Sc₁₁Pd₄Zn₉ [Cmmm] was studied in r²SCAN, where its mean Bader atomic volume of scandium equals 11.9 Å3, its mean Bader atomic volume of palladium equals 24.6 Å3 and its mean Bader atomic volume of zinc equals 23.2 Å3.
YRh₂Ga₅ [Immm] was studied in r²SCAN, where its mean Bader atomic volume of yttrium equals 16.8 Å3, its mean Bader atomic volume of rhodium equals 20.8 Å3 and its mean Bader atomic volume of gallium equals 16.0 Å3.
Within r²SCAN+rVV10, C₁₂H₁₉NOZn [P1̄] is found to have a mean Bader atomic volume of nitrogen of 13.6 Å3, a mean Bader atomic volume of hydrogen of 7.0 Å3, a mean Bader atomic volume of zinc of 13.0 Å3, a mean Bader atomic volume of carbon of 9.5 Å3 and a mean Bader atomic volume of oxygen of 13.4 Å3.
Within r²SCAN, BiPt3O8 [P63mc] is found to have a mean Bader atomic volume of bismuth of 17.1 Å3, a mean Bader atomic volume of platinum of 13.2 Å3 and a mean Bader atomic volume of oxygen of 13.2 Å3.